Computed values

Crystal; Symmetry; System; Theory; Remark; Result
MgCo2BiO6; R3; neutral Bi vacancy, 40-atom cell; HSE; -; "density of states within about 0.4 eV of the Fermi level 0.099 states/eV per atom; spin polarisation near the Fermi level -83.62 %; net spin moment of the cell 1.002 μB; largest spin moment on one atom 0.261 μB"
HfTiV2O8; Cmmm; -; MACE-MPA-0 (machine-learned potential); without LO-TO splitting; top optical phonon 726 cm⁻¹
HfVAu4(110); P4/mmm; 4.9 Å thick film; HSE; -; "density of states within about 0.2 eV of the Fermi level 0.472 states/eV per atom; spin polarisation near the Fermi level -20.32 %; largest spin moment on one atom 2.519 μB"
SbP (antimony phosphide); R3m; free-standing 2D crystal, 1 monolayer; LDA; doubtful; electron affinity 3.78 eV